Simulation summary

(OF$_{2}$)(SF$_{6}$) [P2$_{1}$] by r²SCAN+rVV10 -> volume 13.0 Å³/atom
Cs$_{2}$CuVTe$_{3}$S [Pbcm] by r2SCAN -> volume 36.6 Å³/atom